DFT results

Ag on Ir's site in IrSi [Pnma] (rich limits set by the pure elements or spontaneous vacancies, ignoring other compounds) was studied in r2SCAN (remark: not checked against measurements), where its solution energy of Ag under Ir-rich conditions, relative to bulk Ag equals 1.55 eV and its solution energy of Ag under Si-rich conditions, relative to bulk Ag equals 0.09 eV.